Simulation summary

With TASK, we obtain for C16H11BrO in P21/c (at 3 GPa) (remark: doubtful) a CBM effective mass of 5.94 m_0. With DFT-LDA, we obtain for Ga3Al5PAs7 in Pm a CBM effective mass of 0.11 m_0. Calculations on orthorhombic SiCl<sub>2</sub>F<sub>3</sub>I in Cmce (at p = 0.5 GPa) with N12 yield a CBM effective mass of 1.79 m_0. Calculations on Sc3AsS3 in Cm with DFT (PBEsol) yield a CBM effective mass of 2.81 m_0. Calculations on LaAlTeSe in Pm with DFT (PBEsol) (remark: doubtful: the gap is so narrow that the bands may be inverted) yield a CBM effective mass of 0.38 m_0. With TPSS, we obtain for VBO3 in R-3 (remark: not the ground state) a CBM effective mass of 3.62 m_0. With HSE06 hybrid DFT, we obtain for B2CSe in I-42d (on the lattice of B2CS) a CBM effective mass of 0.30 m_0. With WC, we obtain for tetragonal LiNa<sub>2</sub>SbS<sub>4</sub> in I-4 (lattice parameters set to Na<sub>2</sub>LiSbSe<sub>4</sub> values) (remark: doubtful) a CBM effective mass of 0.42 m_0. With HSE06 hybrid DFT, we obtain for triclinic C<sub>14</sub>H<sub>18</sub>Br<sub>2</sub>At<sub>2</sub>N<sub>2</sub> in P-1 (at p = 4.5 GPa) (remark: doubtful: the cell isn't fully relaxed) a CBM effective mass of 3.65 m_0. With SCAN, we obtain for orthorhombic HgAgSI in Pmma ((001) plane strained biaxially by +0.8%) a CBM effective mass of 0.28 m_0. With r2SCAN meta-GGA, we obtain for Cs2SnCl2At2 in I4/mmm (at 2 GPa) a CBM effective mass of 0.24 m_0. With r2SCAN meta-GGA, we obtain for Pb2HgS2Cl2 in C2/m (+2% biaxial strain in the (001) plane) a CBM effective mass of 0.54 m_0. With HSE06+D3, we obtain for monoclinic C<sub>2</sub>H<sub>6</sub>Hg in P2<sub>1</sub>/c (at p = 1.5 GPa) a CBM effective mass of 0.90 m_0. Calculations on trigonal Zn<sub>3</sub>Cd<sub>3</sub>S<sub>2</sub>Se<sub>4</sub> in P3m1 with mBJ yield a CBM effective mass of 0.21 m_0. With DFT (PBEsol), we obtain for trigonal AlBaGeH in P3m1 a CBM effective mass of 0.25 m_0. With DFT-LDA, we obtain for C22H12S4 in P-1 a CBM effective mass of 3.48 m_0. With r2SCAN+D4, we obtain for hexagonal GaBN<sub>2</sub> in P-6m2 (at p = 2 GPa) a CBM effective mass of 0.52 m_0. Calculations on rhombohedral Al<sub>3</sub>ScBN<sub>5</sub> in R3m with TASK yield a CBM effective mass of 3.96 m_0. Calculations on Co4Sb4SeS3 in R3 with DFT (PBEsol) yield a CBM effective mass of 3.64 m_0. With r2SCAN+D3(BJ), we obtain for triclinic C<sub>18</sub>H<sub>12</sub>F<sub>4</sub> in P-1 (remark: doubtful) a CBM effective mass of 1.84 m_0. With r2SCAN meta-GGA, we obtain for rhombohedral In<sub>2</sub>Sc<sub>2</sub>YN<sub>5</sub> in R3m (uniaxial strain ε = +0.75% along [0001]) a CBM effective mass of 0.58 m_0. Calculations on monoclinic C<sub>6</sub>H<sub>8</sub>N<sub>2</sub>O<sub>2</sub>S in P2<sub>1</sub>/c with vdW-DF-C09 (remark: doubtful) yield a CBM effective mass of 1.98 m_0. With r2SCAN meta-GGA, we obtain for Pb3ZrTiSnO9 in Cm (-0.5% biaxial strain in the (010) plane) (remark: doubtful) a CBM effective mass of 1.83 m_0. With HSE06 hybrid DFT, we obtain for tetragonal Tl<sub>2</sub>MgSe<sub>4</sub> in P-42m a CBM effective mass of 0.12 m_0. Calculations on tetragonal Na<sub>2</sub>GeMoN<sub>4</sub> in I-4 with HSE06 hybrid DFT yield a CBM effective mass of 0.67 m_0. Calculations on monoclinic Al<sub>5</sub>P<sub>3</sub>As<sub>2</sub> in C2 (lattice parameters set to Ga<sub>5</sub>P<sub>3</sub>As<sub>2</sub> values) with r2SCAN meta-GGA (remark: doubtful) yield a CBM effective mass of 0.32 m_0. Calculations on InGa3Al4As8 in C2 (at 3 GPa) with r2SCAN meta-GGA yield a CBM effective mass of 0.18 m_0. With DFT-LDA, we obtain for rhombohedral InTlB<sub>2</sub>O<sub>6</sub> in R-3 ((11-20) plane strained biaxially by -1%) a CBM effective mass of 0.47 m_0. Calculations on monoclinic C<sub>2</sub>H<sub>6</sub>Mg in P2<sub>1</sub>/c with HSE06+D3 yield a CBM effective mass of 0.47 m_0. Calculations on monoclinic SnZrHf<sub>2</sub>S<sub>8</sub> in P2/m with r2SCAN+rVV10 (remark: doubtful) yield a CBM effective mass of 0.46 m_0. With MGGAC, we obtain for beta-tetrathiafulvalene (C<sub>6</sub>H<sub>4</sub>S<sub>4</sub>) (at p = 1.5 GPa) (remark: doubtful) a CBM effective mass of 2.26 m_0. With DFT-LDA, we obtain for Ba2AuO2Br in R-3m a CBM effective mass of 0.65 m_0.